[PBE0] Cs3RbLi2Sb2 (cesium rubidium lithium antimonide) in Pm (remark: doubtful: it includes the strain energy of another functional's geometry): energy of mixing from Cs2LiSb and Rb2LiSb in the Cmcm structure = 2.1 meV/atom